According to r2SCAN+rVV10, the etch step *AsH + HF(g) → F (on 1 Ga) + *AsH-H (HF splitting its H-F bond; once the site has reacted with 1 HF) on bare GaAs(110) slab (1.35 nm² cell) (remark: charges from the smooth valence density) has a total Bader charge of the atoms that came from the gas (at the transition state) of -0.43 e and a total Bader charge of the atoms that came from the gas (with the products adsorbed) of -0.96 e.
According to r2SCAN+rVV10, the etch step *GaBr + HBr(g) → *GaBr-Br + H (on 1 As), where Br is shared with Ga (HBr splitting its H-Br bond; once the site has reacted with 1 HBr) on bare In<sub>0.5</sub>Ga<sub>0.5</sub>As(110) slab (1.46 nm² cell) (remark: the alloy is an ordered stand-in; charges from the smooth valence density) has a total Bader charge of the atoms that came from the gas (with the products adsorbed) of -0.75 e.
At the r2SCAN+rVV10 level, the reaction TiCl4 → TiCl3* + Cl* (dissociative adsorption) on bare Cu2O(111) (1.24 nm² cell) (remark: other bonds change too; charges from the smooth valence density) shows a total Bader charge of the atoms that came from the gas (at the transition state) of -0.24 e and a total Bader charge of the atoms that came from the gas (with the products adsorbed) of -0.21 e.
According to r2SCAN+rVV10, the etch step *InCl + HCl(g) → *InCl-Cl + H (on 1 O) (HCl splitting its H-Cl bond; once the site has reacted with 1 HCl) on clean a-InGaZnO<sub>4</sub> surface (at a site with one In that starts bonded to O at 1.96, O at 2.01, O at 2.13 and O at 2.22 Å, 1.16 nm² cell) (remark: one patch of a glass that a learned potential made; the reference surface relaxed to a lower form; the site starts with other ligands than the equation's; charges from the smooth valence density) has a total Bader charge of the atoms that came from the gas (with the products adsorbed) of 0.02 e.
According to r2SCAN+rVV10, the etch step *AlCl + Cl2(g) → *AlCl-Cl + Cl (on 1 Al), where Cl is shared with Al (Cl2 splitting its Cl-Cl bond; once the site has reacted with 1 Cl2) on bare AlN(10-10) (0.93 nm² cell) (remark: the saddle covers only a later part of the step; charges from the smooth valence density) has a total Bader charge of the atoms that came from the gas (at the transition state) of -1.61 e.
According to r2SCAN+rVV10, the etch step (*O)3SiF + Cl2(g) → (*O)2SiClF + *OCl (Cl2 breaking the Si-O back bond) on noncrystalline SiO<sub>2</sub> surface with 4.1 OH per 100 Å² (at the Si that starts bonded to F at 1.59, O at 1.60, O at 1.63 and O at 1.63 Å, whose 1.63 Å bond breaks, 1.45 nm² cell) (remark: its electronic state is in doubt; one patch of a glass that a learned potential made; one site of one small amorphous model; the reference surface relaxed to a lower form; the surface is metastable, as it has a lower form; charges from the smooth valence density) has a total Bader charge of the atoms that came from the gas (at the transition state) of -0.43 e.
At the r2SCAN+rVV10 level, the reaction H2 → H* + H* (dissociative adsorption) on bare m-HfO<sub>2</sub>(-111) (1.31 nm² cell) (remark: charges from the smooth valence density) shows a total Bader charge of the atoms that came from the gas (at the transition state) of -0.03 e and a total Bader charge of the atoms that came from the gas (with the products adsorbed) of 0.07 e.
According to r2SCAN+rVV10, the etch step (*N)3Si(NH2) + HCl(g) → (*N)2SiCl(NH2) + *NH (HCl breaking the Si-N back bond) on β-Si3N4(10-10) with 4.5 NH2 and 4.5 NH per nm² (1.32 nm² cell) (remark: charges from the smooth valence density) has a total Bader charge of the atoms that came from the gas (with the products adsorbed) of -0.33 e.